[r²SCAN] LaPt3Ga4 in #123: DOS within ~0.2 eV of EF = 0.441 states/eV per atom